First-principles data

| formula | case | theory | remark | result |
|---|---|---|---|---|
| amorphous In-Ga oxide (In:Ga = 1:5) | O atom (bonded to 2 In and 2 Ga; to 1 In and 2 Ga without the defect; 3.66 Å from the defect) at interstitial H (charge -1; as a hydroxyl; nearest metals Ga at 2.5 Å, Ga at 2.6 Å, Ga at 2.8 Å, Ga at 3.0 Å and Ga at 3.2 Å) | DFT (r2SCAN) | such values missed their lab check; a learned potential made the glass; metals trap two of the electrons, and in HSE06 such forms are almost never as stable as charge +1; includes a lasting rearrangement of the glass | C_Q(¹⁷O) 2.70 MHz; asymmetry parameter of the nuclear quadrupole interaction 0.77 |
| amorphous indium gallium zinc oxide with an atomic ratio of In:Ga:Zn = 4:2:3 | O atom (bonded to 3 In; 3.57 Å from the defect) at an O vacancy with one H 3.5 Å away (charge -1; as H on metal; the missing O was bonded to 3 In and 1 Zn; the metals nearest to the vacant site are In at 1.9 Å, In at 2.2 Å, In at 2.2 Å, In at 2.4 Å and Zn at 2.9 Å) | LAK on r2SCAN geometries | such values missed their lab check; a learned potential made the glass; it may ionize in a larger cell; metals trap two of the electrons, and in HSE06 such forms are almost never as stable as charge +1 | C_Q(¹⁷O) 3.02 MHz |
| amorphous indium gallium zinc oxide with an atomic ratio of In:Ga:Zn = 1:4:1 | O atom (bonded to 1 Ga and 2 Zn; 3.30 Å from the defect) at an O vacancy holding one H (charge +1; as H on metal; the missing O was bonded to 3 Ga and 1 Zn; nearest metals Ga at 1.8 Å, Ga at 2.0 Å, Ga at 2.4 Å, Zn at 2.6 Å and Ga at 3.6 Å) | LAK on r2SCAN geometries | such values missed their lab check; a learned potential made the glass | C_Q(¹⁷O) 4.20 MHz |
| amorphous In-Zn oxide (In:Zn = 1:1) | O atom (bonded to 2 In and 1 Zn; 3.20 Å from the defect) at an O vacancy with one H 2.3 Å away (charge -1; as H on metal; the missing O was bonded to 1 In and 3 Zn; the metals nearest to the vacant site are In at 1.5 Å, Zn at 1.7 Å, Zn at 1.9 Å, Zn at 2.4 Å and Zn at 3.4 Å) | HSE06 on r2SCAN geometries | such values missed their lab check; a learned potential made the glass; it may ionize in a larger cell; metals trap two of the electrons, and in HSE06 such forms are almost never as stable as charge +1 | C_Q(¹⁷O) 3.88 MHz |
| amorphous indium gallium zinc oxide with an atomic ratio of In:Ga:Zn = 2:1:2 | O atom (bonded to 3 In at 2.06 to 2.10 Å), no defects, quench #7 | DFT (r2SCAN) | such values missed their lab check; a learned potential made the glass | C_Q(¹⁷O) 4.73 MHz; asymmetry parameter of the nuclear quadrupole interaction 0.12 |
| a-In-Ga-O (cation ratio In:Ga = 2:1) | O atom (bonded to 3 In and 1 Ga at 1.92 to 2.34 Å), no defects, quench #4 | DFT (r2SCAN) | such values missed their lab check; a learned potential made the glass | C_Q(¹⁷O) 3.35 MHz; asymmetry parameter of the nuclear quadrupole interaction 0.83 |
| amorphous indium gallium zinc oxide with an atomic ratio of In:Ga:Zn = 3:1:1 | O atom (bonded to 2 In and 1 Ga; 3.62 Å from the defect) at an O vacancy with one H 3.6 Å away (charge -1; as H on metal; the missing O was bonded to 2 In and 1 Zn; the metals nearest to the vacant site are In at 1.6 Å, In at 2.1 Å, In at 2.2 Å, Zn at 2.6 Å and Zn at 3.1 Å) | HSE06 on r2SCAN geometries | such values missed their lab check; a learned potential made the glass; it may ionize in a larger cell; metals trap two of the electrons, and in HSE06 such forms are almost never as stable as charge +1 | C_Q(¹⁷O) 4.49 MHz |
| amorphous indium gallium zinc oxide with an atomic ratio of In:Ga:Zn = 2:3:1 | O atom (bonded to 1 Ga and 3 Zn; 3.22 Å from the defect) at interstitial H (charge -1; as a hydroxyl; nearest metals Zn at 2.4 Å, Zn at 2.5 Å, In at 2.6 Å, Ga at 2.9 Å and Ga at 3.3 Å) | LAK on r2SCAN geometries | such values missed their lab check; a learned potential made the glass; metals trap two of the electrons, and in HSE06 such forms are almost never as stable as charge +1; includes a lasting rearrangement of the glass | C_Q(¹⁷O) 2.81 MHz |
| amorphous Ga-Zn oxide (Ga:Zn = 5:1) | O atom (bonded to 2 Ga and 1 Zn; 3.49 Å from the defect) at interstitial H (charge -1; as a hydroxyl; nearest metals Zn at 2.5 Å, Ga at 2.5 Å, Ga at 2.6 Å, Ga at 2.6 Å and Ga at 2.8 Å) | LAK on r2SCAN geometries | such values missed their lab check; a learned potential made the glass; metals trap two of the electrons; the sign means little, as η is near 1 | C_Q(¹⁷O) -4.63 MHz |
| a-In-Zn-O (cation ratio In:Zn = 5:1) | O atom (bonded to 3 In; 3.33 Å from the defect) at interstitial H (charge -1; as H on metal; nearest metals In at 1.9 Å, In at 2.0 Å, In at 2.8 Å, Zn at 3.0 Å and In at 3.2 Å) | DFT (r2SCAN) | such values missed their lab check; a learned potential made the glass; usually not the lowest form at this charge; includes a lasting rearrangement of the glass | C_Q(¹⁷O) 4.91 MHz; asymmetry parameter of the nuclear quadrupole interaction 0.72 |
| a-In-Zn-O (cation ratio In:Zn = 1:3) | O atom (bonded to 3 In at 2.06 to 2.12 Å), no defects, quench #7 | DFT (r2SCAN) | such values missed their lab check; a learned potential made the glass | C_Q(¹⁷O) 4.55 MHz; asymmetry parameter of the nuclear quadrupole interaction 0.81 |
| amorphous In-Ga-Zn oxide (In:Ga:Zn = 5:1:6) | O atom (bonded to 1 In, 1 Ga and 2 Zn at 1.89 to 2.20 Å), defect-free, quenched sample 7 | HSE06 on r2SCAN geometries | such values missed their lab check; a learned potential made the glass | C_Q(¹⁷O) -1.95 MHz |
| amorphous In-Ga-Zn oxide (In:Ga:Zn = 1:3:6) | O atom (bonded to 1 In and 3 Zn; 3.86 Å from the defect) at interstitial H (charge +1; as a hydroxyl; nearest metals Zn at 2.3 Å, Zn at 2.4 Å, Zn at 2.5 Å, Ga at 2.8 Å and Zn at 2.8 Å) | LAK on r2SCAN geometries | such values missed their lab check; a learned potential made the glass | C_Q(¹⁷O) -1.58 MHz |
| amorphous In-Ga-Zn oxide (In:Ga:Zn = 10:1:1) | O atom (bonded to 3 In and 1 Zn; 3.85 Å from the defect) at interstitial H (charge -1; as a hydroxyl; nearest metals Zn at 2.5 Å, In at 2.6 Å, In at 2.8 Å, In at 2.9 Å and In at 3.3 Å) | LAK on r2SCAN geometries | such values missed their lab check; a learned potential made the glass; it may ionize in a larger cell; metals trap two of the electrons, and in HSE06 such forms are almost never as stable as charge +1 | C_Q(¹⁷O) 3.82 MHz |
| amorphous indium gallium zinc oxide with an atomic ratio of In:Ga:Zn = 2:1:1 | O atom (bonded to 1 In and 2 Ga; 3.71 Å from the defect) at an O vacancy holding two H (charge 0; as two H on metals; the missing O was bonded to 1 In, 2 Ga and 1 Zn; nearest metals Ga at 1.7 Å, Zn at 1.8 Å, In at 2.2 Å, Ga at 3.1 Å and In at 3.7 Å) | LAK on r2SCAN geometries | such values missed their lab check; a learned potential made the glass | C_Q(¹⁷O) -4.23 MHz |
| amorphous indium gallium zinc oxide with an atomic ratio of In:Ga:Zn = 3:2:1 | O atom (bonded to 2 In, 1 Ga and 1 Zn at 1.91 to 2.37 Å), no defects, quench #7 | HSE06 on r2SCAN geometries | such values missed their lab check; a learned potential made the glass | C_Q(¹⁷O) -3.17 MHz |
| amorphous Ga-Zn oxide (Ga:Zn = 1:2) | O atom (bonded to 2 Ga and 1 Zn; 3.51 Å from the defect) at an O vacancy (charge 0; the missing O was bonded to 3 Ga and 1 Zn; nearest metals Ga at 1.6 Å, Ga at 1.7 Å, Ga at 2.1 Å, Zn at 2.4 Å and Ga at 3.1 Å) | HSE06 on r2SCAN geometries | such values missed their lab check; a learned potential made the glass | C_Q(¹⁷O) 5.77 MHz |
| amorphous In-Zn oxide (In:Zn = 2:1) | O atom (bonded to 2 In and 2 Zn; 3.57 Å from the defect) at interstitial H (charge +1; as a hydroxyl; nearest metals In at 2.5 Å, In at 2.6 Å, Zn at 2.7 Å, In at 2.8 Å and Zn at 2.9 Å) | HSE06 on r2SCAN geometries | such values missed their lab check; a learned potential made the glass | C_Q(¹⁷O) -1.53 MHz |
| amorphous Ga-Zn oxide (Ga:Zn = 1:5) | O atom (bonded to 4 Zn; 3.44 Å from the defect) at interstitial H (charge -1; as H on metal; nearest metals Zn at 1.7 Å, Zn at 1.8 Å, Zn at 2.9 Å, Zn at 3.0 Å and Ga at 3.1 Å) | HSE06 on r2SCAN geometries | such values missed their lab check; a learned potential made the glass; usually not the lowest form at this charge | C_Q(¹⁷O) 2.64 MHz |
| amorphous Ga2O3 (a-Ga2O3) | O atom (bonded to 3 Ga at 1.84 to 1.94 Å) (the highest in coupling of 3 such), no defects, quench #7 | HSE06 on r2SCAN geometries | such values missed their lab check; a learned potential made the glass | C_Q(¹⁷O) 7.10 MHz |
| amorphous indium gallium zinc oxide with an atomic ratio of In:Ga:Zn = 4:1:1 | O atom (bonded to 4 In at 2.13 to 2.32 Å), no defects, quench #7 | HSE06 on r2SCAN geometries | such values missed their lab check; a learned potential made the glass | C_Q(¹⁷O) 2.34 MHz |
| amorphous indium gallium zinc oxide with an atomic ratio of In:Ga:Zn = 1:1:2 | O atom (bonded to 1 In and 3 Zn; 3.11 Å from the defect) at an O vacancy holding two H (charge +2; as one H on metal and a hydroxyl; the missing O was bonded to 1 In, 1 Ga and 2 Zn; nearest metals Zn at 2.0 Å, Zn at 2.0 Å, In at 2.2 Å, Ga at 2.4 Å and Zn at 3.4 Å) | HSE06 on r2SCAN geometries | such values missed their lab check; a learned potential made the glass | C_Q(¹⁷O) 4.35 MHz |
| amorphous In-Ga-Zn oxide (In:Ga:Zn = 1:2:1) | O atom (bonded to 1 In, 1 Ga and 1 Zn at 1.85 to 2.11 Å), defect-free, quenched sample 6 | DFT (r2SCAN) | such values missed their lab check; a learned potential made the glass | C_Q(¹⁷O) 5.37 MHz; asymmetry parameter of the nuclear quadrupole interaction 0.67 |
| a-In-Zn-O (cation ratio In:Zn = 1:5) | O atom (bonded to 2 In and 2 Zn; 3.24 Å from the defect) at an O vacancy (charge +2; the missing O was bonded to 1 In and 3 Zn; nearest metals Zn at 2.0 Å, Zn at 2.2 Å, Zn at 2.5 Å, In at 2.6 Å and In at 3.3 Å) | DFT (r2SCAN) | such values missed their lab check; a learned potential made the glass | C_Q(¹⁷O) -2.19 MHz; asymmetry parameter of the nuclear quadrupole interaction 0.58 |
| amorphous In-Ga-Zn oxide (In:Ga:Zn = 2:1:3) | O atom (bonded to 2 In, 1 Ga and 1 Zn; 3.60 Å from the defect) at an O vacancy holding two H (charge 0; as two H on metals; the missing O was bonded to 4 In; nearest metals In at 2.2 Å, In at 2.3 Å, In at 2.4 Å, In at 2.8 Å and Zn at 3.0 Å) | LAK on r2SCAN geometries | such values missed their lab check; a learned potential made the glass | C_Q(¹⁷O) -2.82 MHz |
| a-In-Ga-O (cation ratio In:Ga = 3:1) | O atom (bonded to 3 In and 1 Ga; to 2 In and 1 Ga without the defect; 3.21 Å from the defect) at an O vacancy with one H 3.7 Å away (charge -1; as H on metal; the missing O was bonded to 2 In and 1 Ga; the metals nearest to the vacant site are In at 2.0 Å, In at 2.0 Å, In at 3.4 Å, In at 3.4 Å and In at 3.5 Å) | HSE06 on r2SCAN geometries | such values missed their lab check; a learned potential made the glass; metals trap two of the electrons, and in HSE06 such forms are almost never as stable as charge +1 | C_Q(¹⁷O) -2.68 MHz |
| amorphous In-Ga-Zn oxide (In:Ga:Zn = 3:1:2) | O atom (bonded to 4 In and 1 Zn; to 3 In and 1 Zn without the defect; 2.88 Å from the defect) at an O vacancy (charge +2; the missing O was bonded to 2 In and 1 Zn; nearest metals Zn at 2.2 Å, In at 2.3 Å, In at 2.4 Å, Zn at 2.7 Å and In at 3.0 Å) | DFT (r2SCAN) | such values missed their lab check; a learned potential made the glass; includes a lasting rearrangement of the glass | C_Q(¹⁷O) 2.12 MHz; asymmetry parameter of the nuclear quadrupole interaction 0.22 |
| underdense amorphous InGaZnO4 of density 5.24 g/cm³ | O atom (bonded to 1 In, 1 Ga and 2 Zn; 2.69 Å from the defect) at an O vacancy with one H 3.9 Å away (charge -1; as H on metal; the missing O was bonded to 2 In and 1 Ga; the metals nearest to the vacant site are In at 1.6 Å, In at 2.0 Å, In at 2.9 Å, In at 3.5 Å and Ga at 3.5 Å) | HSE06 on r2SCAN geometries | such values missed their lab check; a learned potential made the glass; metals trap two of the electrons, and in HSE06 such forms are almost never as stable as charge +1 | C_Q(¹⁷O) -1.52 MHz |
| amorphous indium gallium zinc oxide with an atomic ratio of In:Ga:Zn = 1:3:2 | O atom (bonded to 1 In, 1 Ga and 2 Zn; 3.75 Å from the defect) at an O vacancy with one H 2.6 Å away (charge -1; as H on metal; the missing O was bonded to 1 Ga and 3 Zn; the metals nearest to the vacant site are Ga at 1.5 Å, Zn at 1.7 Å, Zn at 1.8 Å, Zn at 3.0 Å and Ga at 3.3 Å) | HSE06 on r2SCAN geometries | such values missed their lab check; a learned potential made the glass; metals trap two of the electrons, and in HSE06 such forms are almost never as stable as charge +1; the sign means little, as η is near 1 | C_Q(¹⁷O) -1.49 MHz |
| a-Ga-Zn-O (cation ratio Ga:Zn = 2:1) | O atom (bonded to 2 Ga and 1 Zn; 2.79 Å from the defect) at an O vacancy (charge +2; the missing O was bonded to 2 Ga and 1 Zn; nearest metals Zn at 1.9 Å, Ga at 1.9 Å, Ga at 3.0 Å, Zn at 3.3 Å and Ga at 3.5 Å) | LAK on r2SCAN geometries | such values missed their lab check; a learned potential made the glass | C_Q(¹⁷O) 4.76 MHz |
| a-In-Zn-O (cation ratio In:Zn = 1:2) | O atom (bonded to 2 In and 2 Zn; 2.92 Å from the defect) at an O vacancy holding one H (charge +1; as H on metal; the missing O was bonded to 2 In and 2 Zn; nearest metals Zn at 2.0 Å, In at 2.1 Å, Zn at 2.1 Å, In at 2.5 Å and Zn at 2.9 Å) | DFT (r2SCAN) | such values missed their lab check; a learned potential made the glass | C_Q(¹⁷O) 3.03 MHz; asymmetry parameter of the nuclear quadrupole interaction 0.64 |
| a-Ga-Zn-O (cation ratio Ga:Zn = 1:1) | O atom (bonded to 1 Ga and 3 Zn; 3.25 Å from the defect) at an O vacancy holding one H (charge +1; as H on metal; the missing O was bonded to 2 Ga and 1 Zn; nearest metals Zn at 1.9 Å, Ga at 2.0 Å, Ga at 3.1 Å, Zn at 3.3 Å and Zn at 3.5 Å) | HSE06 on r2SCAN geometries | such values missed their lab check; a learned potential made the glass | C_Q(¹⁷O) 2.71 MHz |